Computed values

V2Sn (I4/mmm), +3% equibiaxial strain in (001) by mBEEF → density of states within about 0.2 eV of the Fermi level 0.563 states/eV per atom, mean Fermi velocity 3.183 10⁵ m/s, energy relative to the unstrained cell 18.86 meV/atom, mean in-plane stress, positive in tension 6.797 GPa
CoNi3Al2 (P4mm) by LDA (VWN) → density of states within about 0.2 eV of the Fermi level 1.015 states/eV per atom, spin polarisation near the Fermi level -27.11 %, largest spin moment on one atom 0.363 μB
Rb2Sc2Bi2Te (I4/mmm), at the lattice parameters of Rb2Sc2Bi2Se by PBEsol+SOC → density of states within about 0.2 eV of the Fermi level 0.197 states/eV per atom
SnSi2 (Imma) by PBEsol → density of states within about 0.2 eV of the Fermi level 0.427 states/eV per atom
Ir2TiGa (Fm-3m) by PBEsol → density of states within about 0.2 eV of the Fermi level 1.315 states/eV per atom, mean Fermi velocity 1.877 10⁵ m/s
MgLa3Ru (Pm-3m) by AM05 → density of states within about 0.2 eV of the Fermi level 0.924 states/eV per atom
BaMoSe3 (P63/mmc) by optB88-vdW+SOC (remark: doubtful) → density of states within about 0.2 eV of the Fermi level 0.451 states/eV per atom
Fe5CoNi2 (I4/mmm), -2% equibiaxial strain in (001) by PBEsol → density of states within about 0.2 eV of the Fermi level 0.866 states/eV per atom, spin polarisation near the Fermi level -26.04 %, largest spin moment on one atom 2.536 μB, mean in-plane stress, positive in tension -6.776 GPa
Ta3Co2Cu (P4/mmm) by LDA → density of states within about 0.2 eV of the Fermi level 0.942 states/eV per atom
Ag2F3 (R-3c), started as R-3c by AM05 → density of states within about 0.2 eV of the Fermi level 0.432 states/eV per atom
TaC (P-62m), -1% equibiaxial strain in (10-10) by PBEsol → density of states within about 0.2 eV of the Fermi level 0.649 states/eV per atom, energy relative to the unstrained cell 2.343 meV/atom, mean in-plane stress, positive in tension -2.812 GPa
NbMo7 (P4/mmm) by SCAN → density of states within about 0.2 eV of the Fermi level 0.498 states/eV per atom
TiPt3Al5 (Imm2), +3% strain along [100], no Poisson relaxation by WC → density of states within about 0.2 eV of the Fermi level 0.595 states/eV per atom
ZrTi2N3 (I4/mmm), -1.5% uniaxial strain along [110] by BLYP → density of states within about 0.2 eV of the Fermi level 0.416 states/eV per atom, energy relative to the unstrained cell 3.349 meV/atom, uniaxial stress, positive in tension -6.943 GPa
RbLiAuBr4 (Pmmm) by PBEsol → density of states within about 0.2 eV of the Fermi level 0.219 states/eV per atom
GeSi7 (R-3m), +0.8% equibiaxial strain in (0001) by r²SCAN → density of states within about 0.2 eV of the Fermi level 0.418 states/eV per atom, energy relative to the unstrained cell 1.427 meV/atom, mean in-plane stress, positive in tension 1.363 GPa
BaMnNiP2 (I-4m2), +3% shear deformation between [001] and [100] by PBEsol → density of states within about 0.2 eV of the Fermi level 0.522 states/eV per atom, energy relative to the unstrained cell 2.774 meV/atom, shear stress 1.688 GPa
TaCoNiGa (F-43m), on the lattice of TaCoNiAl by PBEsol → density of states within about 0.2 eV of the Fermi level 0.979 states/eV per atom, mean Fermi velocity 2.145 10⁵ m/s, shear modulus (Hill average) 19.88 GPa, Young's modulus (Hill average) 57.88 GPa, elastic constant C11 238.3 GPa, elastic constant C12 207.1 GPa
CoNiPt2 (P-6m2) by HSE06 → density of states within about 0.2 eV of the Fermi level 0.553 states/eV per atom, spin polarisation near the Fermi level -44.80 %, largest spin moment on one atom 2.396 μB
Pt2PdCo3 (P3m1) by r²SCAN+rVV10 → density of states within about 0.2 eV of the Fermi level 0.854 states/eV per atom, spin polarisation near the Fermi level -62.42 %, largest spin moment on one atom 2.167 μB
LiMgLa2Ir2Si4 (C222) by HSE06 → density of states within about 0.2 eV of the Fermi level 0.485 states/eV per atom
W2Ta3Ni (Cm) by AM05 → density of states within about 0.2 eV of the Fermi level 0.822 states/eV per atom
Ni2C (P4_2/mnm), at the lattice parameters of Ni2N by LDA (VWN) → density of states within about 0.2 eV of the Fermi level 0.332 states/eV per atom
HfTa2Ge2 (P4/mbm), +2% uniaxial strain along [110], other dimensions held by r²SCAN+SOC → density of states within about 0.2 eV of the Fermi level 0.240 states/eV per atom
FePt2Pd (Pmmm), at the lattice parameters of FePt2Ni by WC → density of states within about 0.2 eV of the Fermi level 0.991 states/eV per atom, mean Fermi velocity 3.679 10⁵ m/s, spin polarisation near the Fermi level 9.63 %, largest spin moment on one atom 2.869 μB
TaRhNi4 (F-43m), +2% equibiaxial strain in (111) by optB88-vdW → density of states within about 0.2 eV of the Fermi level 1.134 states/eV per atom
Rb2In2PbSn (P4mm) by PBEsol (remark: doubtful) → density of states within about 0.2 eV of the Fermi level 0.201 states/eV per atom
Mn2C (P63/mmc) by PBEsol → density of states within about 0.2 eV of the Fermi level 0.489 states/eV per atom, shear modulus (Hill average) 240.8 GPa, Young's modulus (Hill average) 586.3 GPa, elastic constant C11 634.8 GPa, elastic constant C12 182.6 GPa, elastic constant C13 172.1 GPa
Ti2GeN (R-3m) by HSE06 → density of states within about 0.2 eV of the Fermi level 0.455 states/eV per atom, mean Fermi velocity 5.400 10⁵ m/s
LuAgSi (P-62m) by SCAN → density of states within about 0.2 eV of the Fermi level 0.137 states/eV per atom
CrIrGa (P3m1) by LDA (remark: doubtful) → density of states within about 0.2 eV of the Fermi level 0.745 states/eV per atom, spin polarisation near the Fermi level 64.78 %, largest spin moment on one atom 2.458 μB
MnGaGe (P4/nmm), -2% equibiaxial strain in (001) by PBEsol → density of states within about 0.2 eV of the Fermi level 0.558 states/eV per atom, spin polarisation near the Fermi level -52.26 %, largest spin moment on one atom 1.736 μB, mean in-plane stress, positive in tension -6.000 GPa; vs experimental value: unstrained MnGaGe (Cu2Sb type, P4/nmm): ordered moment = 1.66 μB (for Mn, M(I) site)